First-principles data

Ba2MgTe3O12 [R-3m] was studied in DFT-r2SCAN, where its theoretical E_gap equals 2.48 eV. Rb3Mn2I8 [R-3m] was studied in DFT-HSE06, where its theoretical E_gap equals 0.00 eV. Within DFT-HSE06, K(NH3)2NH2 [C2221] is found to have a theoretical E_gap of 4.01 eV. Within DFT-HSE06, Sc2CrHfS6 [R3] is found to have a theoretical E_gap of 1.52 eV. Li3Mn4PaO12 [Im-3] was studied in DFT-HSE06, where its theoretical E_gap equals 2.18 eV. Within DFT-r2SCAN, Ba2Rh3PdSb4 [P-4m2] is found to have a theoretical E_gap of 0.00 eV. Within DFT-HSE06, C17H16OS [P-1] is found to have a theoretical E_gap of 4.42 eV. Within DFT-HSE06, Na2LiPuBr6 [R3] is found to have a theoretical E_gap of 3.40 eV. ScZn3P3 [P6_3/mmc] was studied in DFT-HSE06, where its theoretical E_gap equals 0.76 eV. Within DFT-r2SCAN, SrScBS4 [P2_1/m] is found to have a theoretical E_gap of 1.60 eV. CsRhMo2O8 [C2/m] was studied in DFT-HSE06, where its theoretical E_gap equals 3.02 eV. C7H4BrF2NO [P2_12_12_1] was studied in DFT-HSE06, where its theoretical E_gap equals 4.92 eV.